First-principles data

Crystal & Case & Theory & Remark & Result \\
\hline
amorphous In-Ga-Zn oxide (In:Ga:Zn = 4:1:1) & O atom (bonded to 2 In and 1 Ga at 1.94 to 2.13 Å), defect-free, quenched sample 5 & r2SCAN with semicore states & such values missed their lab check; a learned potential made the glass & ¹⁷O QCC (C_Q) 5.85 MHz \\
amorphous indium gallium zinc oxide with an atomic ratio of In:Ga:Zn = 2:1:2 & O atom (bonded to 2 In and 1 Ga at 1.84 to 2.18 Å), defect-free, quenched sample 5 & r2SCAN with semicore states & such values missed their lab check; a learned potential made the glass & ¹⁷O QCC (C_Q) 4.87 MHz \\
amorphous indium gallium zinc oxide with an atomic ratio of In:Ga:Zn = 2:3:1 & O atom (bonded to 1 In and 2 Ga; 3.06 Å from the defect) at an O vacancy (charge +2; the missing O was bonded to 2 Ga and 1 Zn; nearest metals Ga at 2.0 Å, Zn at 2.1 Å, Zn at 2.7 Å, Ga at 3.2 Å and Ga at 3.2 Å) & HSE06 on r2SCAN geometries & such values missed their lab check; a learned potential made the glass; includes a lasting rearrangement of the glass & ¹⁷O QCC (C_Q) -4.32 MHz \\
amorphous In-Zn-O with In:Zn = 2:1 & O atom (bonded to 3 In and 1 Zn; 3.60 Å from the defect) at interstitial H (charge -1; as a hydroxyl; nearest metals Zn at 2.4 Å, Zn at 2.7 Å, Zn at 2.7 Å, In at 2.8 Å and In at 2.9 Å) & HSE06 on r2SCAN geometries & such values missed their lab check; a learned potential made the glass; it may ionize in a larger cell; metals trap two of the electrons, and in HSE06 such forms are almost never as stable as charge +1; includes a lasting rearrangement of the glass; the sign means little, as η is near 1 & ¹⁷O QCC (C_Q) 2.21 MHz \\
amorphous indium gallium zinc oxide with an atomic ratio of In:Ga:Zn = 1:1:2 & O atom (bonded to 1 Ga and 3 Zn at 1.88 to 2.14 Å), defect-free, quenched sample 7 & r2SCAN with semicore states & such values missed their lab check; a learned potential made the glass & ¹⁷O QCC (C_Q) -3.17 MHz \\
amorphous indium gallium zinc oxide with an atomic ratio of In:Ga:Zn = 2:1:3 & O atom (bonded to 2 In and 2 Zn; 2.72 Å from the defect) at an O vacancy (charge +2; the missing O was bonded to 2 In and 2 Zn; nearest metals Zn at 2.1 Å, In at 2.3 Å, In at 2.3 Å, Zn at 2.4 Å and Zn at 3.5 Å) & LAK on r2SCAN geometries & such values missed their lab check; a learned potential made the glass & ¹⁷O QCC (C_Q) 2.30 MHz \\
glassy Ga$_{2}$O$_{3}$ & O atom (bonded to 3 Ga; 3.50 Å from the defect) at an O vacancy (charge +2; the missing O was bonded to 3 Ga; nearest metals Ga at 1.8 Å, Ga at 2.5 Å, Ga at 2.5 Å, Ga at 2.5 Å and Ga at 3.1 Å) & HSE06 on r2SCAN geometries & such values missed their lab check; a learned potential made the glass; includes a lasting rearrangement of the glass & ¹⁷O QCC (C_Q) 4.34 MHz \\
amorphous Ga-Zn-O with Ga:Zn = 5:1 & O atom (of a hydroxyl; neighbours Ga at 1.90 Å (which has 4 O), Ga at 1.91 Å (4 O); H at 0.973 Å; 0.97 Å from the defect) at an O vacancy holding two H (charge +2; as one H on metal and a hydroxyl; the missing O was bonded to 2 Ga and 1 Zn; nearest metals Ga at 1.8 Å, Ga at 2.1 Å, Zn at 2.5 Å, Ga at 2.9 Å and Ga at 3.1 Å) & HSE06 on r2SCAN geometries & such values missed their lab check; a learned potential made the glass & ¹⁷O QCC (C_Q) 7.26 MHz; η$_{Q}$ 0.70 \\